Computed values

Within band alignment in G0W0 (on r2SCAN's bands), a (010) slab of BiAlHf2Ti4O16 (P2/c) is found to have an ionisation energy by G0W0 of 9.25 eV and an electron affinity by G0W0 at the most stable face of 5.84 eV.
A (001) slab of InNbF8 (P1) was studied in band alignment in G0W0 (on r2SCAN's bands) (remark: from the mean of two unlike faces), where its ionisation energy by G0W0 equals 11.92 eV and its electron affinity by G0W0 equals 3.35 eV.
A (0001) slab of BiSb3Te6 (R-3m) was studied in band alignment in G0W0 (on r2SCAN's bands), where its ionisation energy by G0W0 equals 5.36 eV and its electron affinity by G0W0 at the most stable face equals 4.74 eV.
Within band alignment in G0W0 (on r2SCAN's bands), a (0001) slab of GaO (P-6m2) is found to have an ionisation energy by G0W0 of 8.05 eV and an electron affinity by G0W0 at the most stable face of 5.46 eV.
The (010) surface of Tl3CaCdTa3O14 (C2/c) was studied in G0W0 from r2SCAN, with the vacuum from r2SCAN (remark: a learned potential puts a cut that couldn't be used 0.20 J/m² lower), where its ionisation energy by G0W0 equals 7.77 eV and its electron affinity by G0W0 equals 4.95 eV.
A (10-14) slab of Ba2TeS (R-3m) was studied in band alignment in G0W0 (on r2SCAN's bands), where its ionisation energy by G0W0 equals 5.38 eV and its electron affinity by G0W0 at the most stable face equals 2.30 eV.
A (001) slab of Sr4Bi2ScInO12 (P-1) (against: water) was studied in band alignment in G0W0 (on r2SCAN's bands) (remark: from the mean of two faces 1.7 eV apart; about 1.5 eV more on a face of like energy; a learned potential puts a cut that couldn't be used 0.10 J/m² lower), where its ionisation energy by G0W0 equals 6.40 eV, its electron affinity by G0W0 equals 3.07 eV and its margin for making oxygen at pH 7 by G0W0 equals 1.15 eV.
The (001) surface of CsSi3BP4 (P21/m) was studied in band alignment in G0W0 (on r2SCAN's bands), where its ionisation energy by G0W0 equals 2.32 eV and its electron affinity by G0W0 at the most stable face equals -0.19 eV.